crystal; symmetry; method; G [GPa]; Young's modulus [GPa]; transverse contraction ratio; density [g/cm³]; bulk modulus (K) [GPa]; universal anisotropy index A^U
ZrNi₄Ag; F4̄3m; r²SCAN; 90.9; 235; 0.29; 9.24; 189; 0.08